Computed values

Q: What does optB88-vdW//rev-vdW-DF2 give for the reaction Ir(EtCp)(chd)* + H* → Ir(chd)* + EtCpH* on Ir(100) (EtCpH: 1-ethylcyclopentadiene, chd: 1,3-cyclohexadiene) (remark: the same calculation in rev-vdW-DF2 missed its lab check; an adsorbed state has a lower form, perhaps behind a barrier; only an estimate, as no saddle converged)?
A: The transition-state energy relative to the separately adsorbed reactants is 0.25 eV.